Computed values

Within BEEF-vdW, a neutral missing Ca atom (v_Ca) (14-fold site) in tetragonal Ag2PdCa3 in P4/mmm (24-atom cell, from the pure elements) (remark: doubtful) is found to have a defect formation enthalpy ΔH_f of 1.47 eV.

Neutral interstitial Rh (Rh_i) in cubic RhZrAs in F-43m (24-atom cell) was studied in AM05, where its total magnetic moment per cell equals 1 μB and its maximum site-projected spin moment equals 0.451 μB.

Pb replacing Zr (Pb_Zr) in rhombohedral TaZr3Y3N8 in R-3m (1 in 12) was studied in optB88-vdW, where its DOS near E_F (about ±0.4 eV) equals 0.181 states/eV per atom.

Within r²SCAN, Sc5In3N8 in R3m is found to have a lattice parameter along the a axis of 3.233 Å and a c-axis length of 62.81 Å.

Within r²SCAN-L, α-chromium metal is found to have a DOS near E_F (about ±0.4 eV) of 0.781 states/eV per atom.

the monoclinic Zn6Cu2Mn (010) surface in C2/m (7.6 Å film) was studied in HSE06 (remark: not the ground state), where its E_vac − E_F equals 4.26 eV.

Within HSE06, V substituting for Ta in TaWMoP3 in R3 (1 in 4) is found to have an energy of substitution of 0.05 eV.

the cubic AgIrSc2 (110) surface in Fm-3m (9.3 Å film) was studied in HSE12s+SOC, where its E_vac − E_F equals 3.75 eV.